Compound, Space group, Theory, Mean electron mass [electron masses]
PbCs₂S₂O₈, R3̄m, PBEsol, 1.17
InHfF5, Imm2, r2SCAN+SOC, 0.76